Formula & System & Functional & Remark & Quadrupole coupling C_Q of ¹¹⁵In [MHz] \\
\hline
reduced-density amorphous InGaZnO$_4$ (ρ = 5.24 g cm⁻³) & In atom (bonded to 5 O; to 6 O without the defect; 3.80 Å from the defect) at interstitial H (charge +1; as a hydroxyl; nearest metals Zn at 2.6 Å, Zn at 2.6 Å, In at 2.8 Å, In at 2.9 Å and Ga at 3.2 Å) & LAK on r2SCAN geometries & such values missed their lab check, which had only other elements; a learned potential made the glass & 355 \\